ωB97M-V/SMD//B3LYP-D4 with no outer waters gives aqueous [ZnCl3(H2O)]⁻ (tetrahedral, singlet) a Wiberg bond order from Zn to Cl of 0.24 and a Wiberg bond order from Zn to water of 0.09.